DFT results

[r²SCAN] BaAg3Zn (P63/mmc): unscreened free-electron (Drude) plasma energy = 4.57 eV, minimum Drude plasma frequency over polarization directions = 4.47 eV, lowest plasmon frequency = 7.52 eV, quasi-static Q_LSPR (−ε1/ε2) at 633 nm = 0.57, solar absorptivity of the opaque material = 34 %, T_vis of a 10 nm film = 31 %
[r2SCAN+rVV10] rock salt mercuric telluride (Fm-3m, No. 225): unscreened free-electron (Drude) plasma energy = 6.38 eV, lowest plasmon frequency = 1.37 eV, width of the transparency window above the plasmon = 0.00 eV, solar absorptivity of the opaque material = 38 %, T_vis of a 10 nm film = 11 %, ⟨ε2^inter⟩ (800–2500 nm) = 2.2